* TaMo2 [Cmcm]: GGA-PBEsol softest optical mode frequency at q = 0 (negative if unstable) 119.0 1/cm
* NbN, (10-10) film, thickness of about 8 Å, with substitution of the outermost Nb by Hf: GGA-PBE work function Φ 3.86 eV
* alpha-SnO, sheet, 1 monolayer: PBE+D3(BJ) average nearest-neighbor distance ⟨dNN⟩ 2.249 angstrom, geometric thickness (center to center of the outermost atoms) 2.374 angstrom, cell parameter a 3.820 angstrom
* CSi3 [Pm]: r²SCAN+rVV10 density of states N(E) averaged over approximately EF ± 0.4 eV 0.161 states/eV per atom
* L12 Fe3Ge(111) surface, t_film = 8.3 Å: GGA-PBE (remark: doubtful: it includes the strain energy of another functional's geometry) E_surf 1.47 J/m2
* NiAl2(11-20) surface [P-3m1], t_film = 11.1 Å: MACE-MPA-0 (machine-learned potential) E_surf 1.27 J/m2
* Mg7CdZn2S6Se4 [P1]: GGA-PBEsol mh* (harmonic average over directions) 0.767 m_e, ΔE_mix vs. Imm2 Cd4ZnS3Se2 and Imm2 Mg4ZnS3Se2 -2.363 meV atom⁻¹
* Ba2SrTi3O9 [P-3m1]: GGA-PBE electron band mass 0.60 m_e
* Hf4ZrCN4 [Imm2]: rev-vdW-DF2 atomic volume 11.8 A^3/atom
* TaNb2N3 [P-6m2], substitutional tungsten impurity at the tantalum site, substituted fraction x = 1/4: LDA (remark: doubtful: it includes the strain energy of another functional's geometry) substitution energy 1.55 eV
* TaB, (001) film, roughly 8 angstroms thick: BLYP work function Φ 3.40 eV
* IrCoSi2, (001) film, roughly 9 angstroms thick: MS2 work function Φ 4.74 eV
* Cu2Sb-type MnAlGe [P4/nmm], (100) surface, 5.8 Å film: LDA (remark: doubtful: it includes the strain energy of another functional's geometry) E_surf 1.79 J/m2
* SnSiO4(010) surface [Cmmm], t_film = 12.9 Å: PBE+D3(BJ) conduction band minimum below the vacuum level 5.67 eV
* orthorhombic NiSi [Pnma], substitutional tin impurity at the silicon site, substituted fraction x = 1/16: MACE-MPA-0 (machine-learned potential) substitution energy 1.27 eV
* tungstenite (WS2) [P6_3/mmc], substitutional nitrogen impurity at the sulfur site, 1-in-16 doping, with +2% equibiaxial strain parallel to (0001): r²SCAN (remark: doubtful: it includes the strain energy of another functional's geometry) substitution energy 1.59 eV